Simulation summary

| compound | case | theory | result |
|---|---|---|---|
| surface-bound SiI3OH on silicon-terminated tetragonal WSi2(112) | - | rev-vdW-DF2 | shortest bond from adsorbate I to surface Si 3.00 Å; O-H bond length within the adsorbate 0.99 Å; O-Si bond length within the adsorbate 1.63 Å; longest Si-I bond length within the adsorbate 2.52 Å |
| atomic I adsorbed on Si-terminated CoSi2(111) precovered with 16.1 Si per nm² | periodic surface cell of 1.12 square nanometres | rev-vdW-DF2 | shortest bond from adsorbate I to surface Si 2.48 Å |
| atomic I adsorbed on Ni/Si-terminated NiSi(111) precovered with 2.6 Si per nm² | 1.16 nm² cell | rev-vdW-DF2 | shortest bond from adsorbate I to surface Si 2.51 Å |